DFT results

Crystal & Symmetry & Case & Functional & Density of states within about 0.2 eV of the Fermi energy [states/eV per atom] \\
\hline
Ru3Al2Si & Cmmm & - & r2SCAN+rVV10 & 0.555 \\
HfNb2TaN4 & P3m1 & using the HfNb2VN4 cell parameters & HSE06 & 0.142 \\